polar orthorhombic (Pca21) HfO$_2$ with B on 12.5% of the cation sites and compensating vacancies on 3.12% of the O sites, stress-free, one Hf$_{28}$B$_4$O$_{62}$ SQS, monodomain, 1 = long axis, 3 = polarization direction with fluorite as the nonpolar reference by r2SCAN+rVV10 (remark: not checked against measurements) => piezoelectric stress coefficient e$_{33}$ -0.88 C/m2, piezoelectric stress coefficient e$_{31}$ -1.20 C/m2, piezoelectric stress coefficient e$_{32}$ -0.75 C/m2, piezoelectric stress coefficient e$_{15}$ -0.25 C/m2, piezoelectric stress coefficient e$_{24}$ 0.28 C/m2